Formula	Symmetry	Theory	Mass density [g/cc]	Decomposition energy (negative if stable) [meV atom⁻¹]	Cohesive energy [eV/atom]	DOS at the Fermi level [per eV per atom]
orthorhombic LuAu₃	Pmmn	DFT (r2SCAN)	16.71	-8	4.39	0.33